Computed values

formula; space group; method; result
Chevrel-phase TlMo6Se8; -; DFT (r2SCAN); "mass per unit volume 7.02 g cm⁻³; signed distance to the hull of all other phases (positive above) 44 meV/atom; cohesive energy Ec 4.34 eV/atom; Fermi-level density of states 0.59 per eV per atom"
LaZn3Ge; Cmcm; DFT (r2SCAN); "mass per unit volume 7.05 g cm⁻³; signed distance to the hull of all other phases (positive above) -4 meV/atom; cohesive energy Ec 2.98 eV/atom; Fermi-level density of states 0.30 per eV per atom"
Sc7Pd2Te2; Imm2; DFT (r2SCAN); "mass per unit volume 5.24 g cm⁻³; signed distance to the hull of all other phases (positive above) 9 meV/atom; cohesive energy Ec 4.56 eV/atom; Fermi-level density of states 0.82 per eV per atom"
Sn3S4; C2/m; r2SCAN+rVV10; "mass per unit volume 4.75 g cm⁻³; signed distance to the hull of all other phases (positive above) 90 meV/atom; cohesive energy Ec 3.68 eV/atom"
SrLa2WO7; P21/c; DFT (r2SCAN); "mass per unit volume 7.01 g cm⁻³; signed distance to the hull of all other phases (positive above) -17 meV/atom; cohesive energy Ec 6.69 eV/atom"
antiperovskite Ba3SnO; -; DFT (r2SCAN); "mass per unit volume 5.55 g cm⁻³; cohesive energy Ec 4.07 eV/atom; Fermi-level density of states 0.02 per eV per atom"
Dy2SnS5; Pbam; DFT (r2SCAN); "mass per unit volume 6.03 g cm⁻³; signed distance to the hull of all other phases (positive above) 22 meV/atom"
Ca7PbTi8Te8O48; P312; r2SCANh; "mass per unit volume 4.76 g cm⁻³; signed distance to the hull of all other phases (positive above) 3 meV/atom"